With r²SCAN+rVV10, we obtain for Bi3PdSr (Pmn21) a real part of the relative permittivity at 633 nm of -2.0 and an imaginary dielectric function ε_2(633 nm) of 18.
Calculations on AlZn4Ca5 (P4/mmm) with r²SCAN yield a real part of the relative permittivity at 633 nm of -2.1 and an imaginary dielectric function ε_2(633 nm) of 10.
Calculations on Rh5Y4La (P4/mmm) with r²SCAN yield a real part of the relative permittivity at 633 nm of -4.3 and an imaginary dielectric function ε_2(633 nm) of 11.
With r²SCAN+rVV10, we obtain for CuTeSe4 (P2/c) a real part of the relative permittivity at 633 nm of 3.1 and an imaginary dielectric function ε_2(633 nm) of 19.
With r²SCAN, we obtain for Y2Mg3Au4 (P-3m1) a real part of the relative permittivity at 633 nm of -11 and an imaginary dielectric function ε_2(633 nm) of 13.
With r²SCAN, we obtain for Sc2Pt9Zn (P4/mmm) a real part of the relative permittivity at 633 nm of 13 and an imaginary dielectric function ε_2(633 nm) of 25.
Calculations on NiAs-type CoAs with r²SCAN yield a real part of the relative permittivity at 633 nm of -4.0 and an imaginary dielectric function ε_2(633 nm) of 14.
Calculations on GaAu6Pd2 (P-1) with r²SCAN yield a real part of the relative permittivity at 633 nm of -7.4 and an imaginary dielectric function ε_2(633 nm) of 12.
Calculations on Al4Rh2Zr5 (Pbam) with r²SCAN yield a real part of the relative permittivity at 633 nm of 0.08 and an imaginary dielectric function ε_2(633 nm) of 25.
Calculations on ZnNi6Ta (P-6m2) with r²SCAN yield a real part of the relative permittivity at 633 nm of -2.8 and an imaginary dielectric function ε_2(633 nm) of 31.
Calculations on Al2CuRh4Fe (P4/mmm) with r²SCAN yield a real part of the relative permittivity at 633 nm of 2.7 and an imaginary dielectric function ε_2(633 nm) of 26.
Calculations on Ba3Pt2Sb4 (C2/m) with r²SCAN+rVV10 yield a real part of the relative permittivity at 633 nm of 2.5 and an imaginary dielectric function ε_2(633 nm) of 13.
With r²SCAN, we obtain for RhZr4Mg (P4/mmm) a real part of the relative permittivity at 633 nm of -4.4 and an imaginary dielectric function ε_2(633 nm) of 28.
With r²SCAN, we obtain for Ti8N5 (P-4m2) a real part of the relative permittivity at 633 nm of -4.3 and an imaginary dielectric function ε_2(633 nm) of 18.
Calculations on Y2Mg3Ni2 (Cmmm) with r²SCAN yield a real part of the relative permittivity at 633 nm of -11 and an imaginary dielectric function ε_2(633 nm) of 18.
With r²SCAN, we obtain for Y2IrSn6 (Cmmm) a real part of the relative permittivity at 633 nm of 0.50 and an imaginary dielectric function ε_2(633 nm) of 18.
With r²SCAN+rVV10, we obtain for Au2LaCaSb2 (P63/mmc) a real part of the relative permittivity at 633 nm of 6.7 and an imaginary dielectric function ε_2(633 nm) of 11.
Calculations on ZnIrY2 (Amm2) with r²SCAN yield a real part of the relative permittivity at 633 nm of -3.2 and an imaginary dielectric function ε_2(633 nm) of 15.
With r²SCAN, we obtain for Ni6ScGe6 (P6/mmm) a real part of the relative permittivity at 633 nm of 6.0 and an imaginary dielectric function ε_2(633 nm) of 20.
Calculations on CdZnAsBr (R3m) with r²SCAN+rVV10 yield a real part of the relative permittivity at 633 nm of 9.7 and an imaginary dielectric function ε_2(633 nm) of 1.6.
Calculations on GaRh2La2 (Immm) with r²SCAN yield a real part of the relative permittivity at 633 nm of 1.8 and an imaginary dielectric function ε_2(633 nm) of 16.
Calculations on AgPt2Ca2 (Immm) with r²SCAN yield a real part of the relative permittivity at 633 nm of -0.47 and an imaginary dielectric function ε_2(633 nm) of 16.
Calculations on ZnRh2 (C2/m) with r²SCAN yield a real part of the relative permittivity at 633 nm of -11 and an imaginary dielectric function ε_2(633 nm) of 33.
With r²SCAN, we obtain for In3Cu (P21/m) a real part of the relative permittivity at 633 nm of -38 and an imaginary dielectric function ε_2(633 nm) of 26.
Calculations on BiPd6Se2 (I4mm) with r²SCAN yield a real part of the relative permittivity at 633 nm of -5.0 and an imaginary dielectric function ε_2(633 nm) of 21.
With r²SCAN, we obtain for Ga4Rh5Nb (P4/mmm) a real part of the relative permittivity at 633 nm of 2.7 and an imaginary dielectric function ε_2(633 nm) of 19.
With r²SCAN, we obtain for Ca4YIn5 (P4/mmm) a real part of the relative permittivity at 633 nm of -6.1 and an imaginary dielectric function ε_2(633 nm) of 20.
Calculations on MgHfCoRh (F-43m) with r²SCAN yield a real part of the relative permittivity at 633 nm of 1.3 and an imaginary dielectric function ε_2(633 nm) of 21.
With r²SCAN, we obtain for Ga2Ru2CaB (P4/mmm) a real part of the relative permittivity at 633 nm of 6.4 and an imaginary dielectric function ε_2(633 nm) of 13.
With r²SCAN, we obtain for Ga2CuSc3 (P4/mmm) a real part of the relative permittivity at 633 nm of 1.8 and an imaginary dielectric function ε_2(633 nm) of 24.
Calculations on Al2Nb3N (P4132) with r²SCAN yield a real part of the relative permittivity at 633 nm of 0.65 and an imaginary dielectric function ε_2(633 nm) of 25.
With r²SCAN, we obtain for PdIrGe2 (P21/m) a real part of the relative permittivity at 633 nm of 7.3 and an imaginary dielectric function ε_2(633 nm) of 15.